- polar orthorhombic (Pca21) ZrO2 with Ti on 6.25% of the cation sites, clamped to the polar phase's (001) plane at +1% biaxial strain, in its own lowest orientation, one quasi-random Zr30Ti2O64 cell: HSE06 on r2SCAN+rVV10 geometries (remark: not checked against measurements) highest occupied level relative to that of the polar Pca2_1 film, aligned at the anions -0.01 eV, CBO with respect to the polar Pca21 film, aligned at the anions 0.00 eV